Compound & Symmetry & System & Functional & Result \\
\hline
VWFe2 & P4/mmm & (110) surface, 5.8 Å film & PET-OMat-S (machine-learned potential) & surface energy σ 2.8 J/m2 \\
NP-LaPdSn(001) surface & - & film thickness 4.0 Å & PET-OMAD-S (machine-learned potential) & surface energy σ 1.1 J/m2 \\
YPd$_5$Si & P4/mmm & neutral missing Si atom, 28-atom host supercell, chemical potentials taken from the elemental phases & DFT (r2SCAN) & formation energy E$_f$ 3.9 eV \\
V4GeSiN2 & P-6m2 & - & DFT-PBEsol & softest optical mode frequency at q = 0 (negative if unstable) 110.2 1/cm \\
LiRuO$_3$(001) surface & P2$_1$/m & film thickness 14.2 Å & DFT (r2SCAN) & mean nearest-neighbour (NN) spacing 1.866 Å; slab thickness between the outermost nuclei 13.66 Å; smallest interatomic separation 1.784 Å \\
Cu3VS3Se & R3m & Sb substituting for S, 1 in 12 & DFT-PBEsol & theoretical largest energy gap near the Fermi level 0.673 eV; theoretical occupied-unoccupied gap 0.000 eV \\
Ti3Mo2 & R-3m & (0001) surface, 9.1 Å film & HSE12s & theoretical band gap 0.0 eV \\
Ca$_2$CoC$_2$N$_2$ & Ibam & substitutional Al impurity at the Co site, 1/4 substitution & DFT (LDA) & ΔE$_{sub}$ 2.0 eV \\